First-principles data

| crystal | case | theory | remark | 2D elastic coefficient C12 for an individual layer [N/m] |
|---|---|---|---|---|
| parallel bilayer GaS sliding from the AbbA BccB to the AbbA CaaC configuration | vertical pressure P_z = 2 GPa, site labels in bottom-up order, uppercase anions | r²SCAN+rVV10 | not checked against measurements | 22.9 |